First-principles data

amorphous InGaZnO4 (cooled at 270 K/ps), O atom (bonded to 1 In, 1 Ga and 1 Zn; 3.72 Å from the defect) at interstitial H (charge -1; as a hydroxyl; nearest metals Zn at 2.4 Å, Zn at 2.5 Å, In at 2.7 Å, In at 2.8 Å and Ga at 3.2 Å) by LAK on r2SCAN geometries (remark: such values missed their lab check; a learned potential made the glass; metals trap two of the electrons, and in HSE06 such forms are almost never as stable as charge +1) => ¹⁷O quadrupolar coupling constant C_Q 3.48 MHz